formula  symmetry  system  method  remark  result
cubic CaF2  -  point defect Cr_i  DD-RSH-CAM  a lower state may be missing; less sure for a partly filled d or f shell; the host's gap may be too wide; this method missed its lab check  transition level above valence band (+3/+2) 6.04 eV; transition level below conduction band (+3/+2) 7.30 eV; transition level above valence band (+2/+1) 9.18 eV; transition level below conduction band (+2/+1) 4.17 eV; transition level above valence band (+1/-1) 11.31 eV; transition level below conduction band (+1/-1) 2.03 eV
MoN  Pnma  In on Mo's site  optB86b-vdW on r2SCAN geometries  not checked against measurements; the perfect host can distort, which makes this less sure  solution energy (against bulk In and bulk Mo) 3.43 eV
amorphous In-Ga-Zn-O (In:Ga:Zn = 2:1:2)  -  O atom (neighbours Ga at 1.88 Å (which has 4 O), Ga at 1.90 Å (4 O), Zn at 2.04 Å (4 O), In at 2.29 Å (5 O)), defect-free, melt-quenched sample 5, broadened by 1 eV, energy scale aligned to the experimental peak of ZnO  LAK with a full core hole on r2SCAN geometries  such values missed their lab check; a learned potential made the glass  onset of the O K-edge absorption (where the cross-section reaches 0.25 Mb) 532.87 eV; centroid of the O K-edge absorption (over 528 to 548 eV) 538.87 eV; peak energy of the O K-edge absorption (1st of 2 peaks) 535.4 eV; peak energy of the O K-edge absorption (2nd of 2 peaks) 537.4 eV
Hf1 O4 Zr1  Pc  Al_Zr-W_Hf complex, polar orthorhombic phase, Hf and Zr in alternate (001) planes, charge -2, spin 3/2, about C1 symmetry, nucleus: Hf with 7 O at 2.05 to 2.23 Å, 3.44 Å from the atom with the most spin  HSE06  hardly checked against measurements for such a metal; the isotropic part lacks core polarization  principal ¹⁷⁷Hf hyperfine value (smallest in size) 5.07 MHz; principal ¹⁷⁷Hf hyperfine value (middle in size) 5.35 MHz; principal ¹⁷⁷Hf hyperfine value (largest in size) 5.91 MHz
Pd1 Si1  Pnma  isolated [100] wire in vacuum, 0.64 nm in diameter,, wire stoichiometry Pd6Si6, 12 atoms in the 1D unit cell, temperature 300 K, axial current flow  PBEsol on rescaled r2SCAN geometries  not checked against measurements; gapped, so only thermal carriers conduct and the value is very unsure  ballistic conductance 1.15 G₀; ballistic conductance per cross-sectional area 0.284 ×10¹⁵ S/m²; ratio to the bulk's ballistic conductance per area 0.470; ratio to the bulk's conductivity (at the same constant relaxation time) 0.132
O adsorbed on the Rh(211) surface with 1.7 preadsorbed EtCp ligands per nm²  -  surface cell area 1.78 nm²  rev-vdW-DF2  -  shortest bond from adsorbate O to surface Rh 1.89 Å
clean Si(100)-p(2×2) with buckled dimers  -  C atom (in C5H5; bonded to H and 2 C; C-C 1.42 Å) of the adsorbed product of the step MgCp2 → Mg(C5H5)* + C5H5*, adsorbed at an areal density of 0.85/nm²  r2SCAN+rVV10  the product may have lower forms  bond length C-H 1.08 Å; height above the adsorbate-free surface's top heavy atom 1.8 Å
FeF3(01-12) slab at its fivefold-coordinated site  -  reaction Fe* + 3 F* + 2 CH4(g) → Fe vacancy + FeF(CH3)2(g) + 2 HF(g) at a top Fe atom (originally bonded to 5 F), 1.33 nm² surface cell  RPBE//r2SCAN+rVV10  r2SCAN+rVV10 missed its lab check on which materials etch  overall reaction energy per atom removed 4.80 eV
hydrogen-covered (0001) face of 4H-SiC with bilayer-high surface steps  -  reaction AlCH3(g) + H* → AlH(CH3)* (insertion in a surface bond) at a surface C atom at a step's edge, 2.62 nm² surface cell  r2SCAN+rVV10  -  zero-point correction to the activation barrier (from the adsorbed state) -0.13 eV; zero-point correction to the transition-state energy (relative to the separated reactants) -0.11 eV; zero-point correction to the adsorption energy before reaction 0.03 eV; zero-point correction to the reaction energy (from the separated reactants to the product) 0.00 eV
reaction AlH3(N(CH3)3)* → AlH3* + N(CH3)3* on Al-terminated γ-TiAl(110) precovered with 8.8 Cl per nm²  -  surface cell area 1.37 nm²  r2SCAN+rVV10//rev-vdW-DF2  the same calculation in rev-vdW-DF2 missed its lab check on clean surfaces' barriers; the layer has a lower arrangement that the search missed; the surface itself rearranges; counts from the reactant's rearranged layer; the search may have missed a lower arrangement of the layer; may include a further rebuilding of the surface; the layer is metastable; only an estimate, as no saddle converged; the slab's lower magnetic state isn't used  energy of the transition state relative to the gas-phase reactant -1.03 eV; energy of the transition state less that on the clean surface, both relative to the gas -0.01 eV
Ga1 N1  -  Cd_Ga-Ga_i complex, most stable configuration of each charge state  HSE06  not checked against measurements  lowest principal value of the elastic dipole (positive if it expands the crystal) (charge +2, Fermi level at the valence band top) 24.7 eV; middle principal value of the elastic dipole (positive if it expands the crystal) (charge +2, Fermi level at the valence band top) 26.2 eV; highest principal value of the elastic dipole (positive if it expands the crystal) (charge +2, Fermi level at the valence band top) 28.4 eV
perovskite BaZrO3 with 1 Ba replaced by Zn in a supercell of 8 formula units  -  zero-stress geometry, space group P1, pseudocubic axes labelled so that a ≤ b ≤ c  LDA  the same calculation in PBEsol on the r2SCAN+rVV10 structure missed its lab check  optical permittivity along a 4.94; optical permittivity along b 4.85; optical permittivity along c 4.89